Simulation summary

PBE0-D3(BJ) on r2SCAN+rVV10 geometries predicts that the reaction Ga-O + HBr → Ga-Br + H-O of one molecule with one Ga-O bond in non-crystalline InGaZnO4 (d(Ga–O) = 1.89 Å, chosen as typical, attacked GaO_5 site, leaving O coordinated by 2 Ga, 1 Zn and 1 In (97°, 99°, 136° to the bond)) (remark: the same calculation in r2SCAN+rVV10 missed its lab check on reaction energies; a learned potential made the glass; other bonds change too; the search is unsure in glasses with a metal; the molecule falls apart with no barrier; the attacked bond doesn't fully break; includes a lasting rearrangement of the glass) has an energy of reaction from the separated gas molecule and glass, negative when energetically favored of 0.77 eV.

r²SCAN predicts that an O atom (bonded to 1 Ga and 2 Zn at 1.83 to 1.98 Å) in amorphous Ga-Zn oxide (Ga:Zn = 2:1) (defect-free, quenched sample 6) (remark: such values missed their lab check; a learned potential made the glass) has a ¹⁷O quadrupolar coupling constant C_Q of 5.31 MHz and an asymmetry parameter η of the electric field gradient tensor of 0.52.